First-principles data

SrEuAg2Cu2Ge4 (C222) | PBEsol+U+SOC (remark: doubtful: it includes the strain energy of another functional's geometry) | mixing energy relative to SrAgCuGe2 and EuAgCuGe2 in the I-4m2 structure: -0.299 meV per atom